a-Al2O3/a-In3GaZn2O8 stack, O vacancy (charge 0; 1.1 Å into the amorphous In3GaZn2O8 from the interface; nearest its centre are Ga at 1.8 Å, In at 1.9 Å and O at 2.7 Å) in a stack; PBEsol on HSE06 geometries (remark: atoms' shifts narrowly missed their lab check; one small model of the interface; includes a wider rearrangement of the stack; atoms move off their sites); initial-state Ga 2p binding energy shift due to the defect, for a single atom 1.8 Å from the defect centre: 0.18 eV; initial-state In 3d binding energy shift due to the defect, for a single atom 1.9 Å from the defect centre: 0.17 eV; initial-state O 1s binding energy shift due to the defect, for a single atom 2.7 Å from the defect centre: 0.06 eV; defect-induced O 1s XPS binding energy shift in the initial-state approximation for an atom located 2.9 Å from the center of the defect, ranked 3rd of the 3 types there in descending order of value: -0.09 eV; defect-induced initial-state O 1s binding-energy shift for one atom 2.9 Å from the defect center (2nd highest value among 3 site types at that distance): 0.00 eV; initial-state O 1s core-electron binding energy shift (ΔCEBE) induced by the defect on one atom lying 2.9 Å from its centre, the highest in value of 3 classes at that radius: 0.26 eV
Al0.25Ga0.75N/Si3N4 heterostructure formed on the polar surfaces of Al0.25Ga0.75N, N vacancy (charge +2; spin moment 1 μB; 5.8 Å into the Al0.25Ga0.75N from the interface at the N face (000-1) of Al0.25Ga0.75N; nearest its centre are Ga at 2.1 Å, Al at 2.1 Å and Ga at 2.2 Å) in a stack; PBEsol on HSE06 geometries (remark: atoms' shifts narrowly missed their lab check; one small model of the interface); initial-state Ga 2p binding energy shift due to the defect, for a single atom 2.1 Å from the defect centre: 1.29 eV; initial-state Al 2p binding energy shift due to the defect, for a single atom 2.1 Å from the defect centre: 1.37 eV; initial-state Ga 2p binding energy shift due to the defect, for a single atom 2.2 Å from the defect centre: 1.28 eV; initial-state Al 2p binding energy shift due to the defect, for a single atom 2.6 Å from the defect centre: 0.72 eV; mean defect-induced initial-state ΔEB(N 1s) over 2 atoms 3.1 Å from the defect's centre (3rd highest of 3 groups there): 0.69 eV; defect-caused initial-state shift of the N 1s binding energy averaged over the 3 atoms 3.1 Å from the defect's center that form the 2nd highest-valued of 3 sorts there: 0.83 eV
GaN/SiO2 heterostructure formed on the polar surfaces of GaN, Ga dangling bond (backed by three N) with added O (charge -1; 0.2 Å into the GaN from the interface at the Ga face (0001) of GaN; nearest its centre are Ga at 1.0 Å, O at 1.0 Å and N at 2.1 Å) in a stack; PBEsol on HSE06 geometries (remark: atoms' shifts narrowly missed their lab check; one small model of the interface); initial-state Ga 2p binding energy shift due to the defect, for a single atom 1.0 Å from the defect centre: -0.08 eV; defect-induced N 1s XPS binding energy shift in the initial-state approximation for the one atom of the lower-valued of 2 types located 2.1 Å from the center of the defect: -1.01 eV; defect-induced N 1s XPS binding energy shift in the initial-state approximation for the one atom of the higher-valued of 2 types located 2.1 Å from the center of the defect: -0.73 eV; defect-induced Ga 2p XPS binding energy shift in the initial-state approximation for the one atom of the lower-valued of 2 types located 2.2 Å from the center of the defect: -1.09 eV; defect-induced Ga 2p XPS binding energy shift in the initial-state approximation for the one atom of the higher-valued of 2 types located 2.2 Å from the center of the defect: -1.01 eV; initial-state O 1s binding energy shift due to the defect, for a single atom 2.9 Å from the defect centre: -0.76 eV
SiO2 on the polar faces of Al0.25Ga0.75N, Ga dangling bond (backed by three N) (charge +1; 0.7 Å into the Al0.25Ga0.75N from the interface at the metal face (0001) of Al0.25Ga0.75N; nearest its centre are Ga at 0.0 Å, N at 1.9 Å and N at 1.9 Å) in a stack; PBEsol on HSE06 geometries (remark: atoms' shifts narrowly missed their lab check; one small model of the interface); initial-state Ga 2p binding energy shift due to the defect, for a single atom 0.0 Å from the defect centre: 1.35 eV; defect-induced N 1s XPS binding energy shift in the initial-state approximation for the one atom of the lower-valued of 2 types located 1.9 Å from the center of the defect: 0.43 eV; defect-induced N 1s XPS binding energy shift in the initial-state approximation for the one atom of the higher-valued of 2 types located 1.9 Å from the center of the defect: 0.70 eV; initial-state N 1s binding energy shift due to the defect, for a single atom 2.0 Å from the defect centre: 0.97 eV; initial-state O 1s binding energy shift due to the defect, for a single atom 2.1 Å from the defect centre: 1.77 eV; initial-state Ga 2p binding energy shift due to the defect, for a single atom 2.9 Å from the defect centre: 1.07 eV